DFT results

face-centered cubic Ba by PBEsol -> bulk modulus 9 GPa [measured: Ba (bcc, Im-3m): bulk modulus = 10.3 GPa (298 K, annealed)]
orthorhombic GeZrO₄ (Cmmm) by PBEsol -> bulk modulus 218 GPa [measured: GeZrO4 (I41/a): bulk modulus = 238 GPa]
monoclinic Ti₃PtSi₄ (Pm) by PET-OMAD-S (machine-learned potential) -> bulk modulus 150 GPa
cubic SiMo (Pm3̄m) by PET-OMat-S (machine-learned potential) -> bulk modulus 194 GPa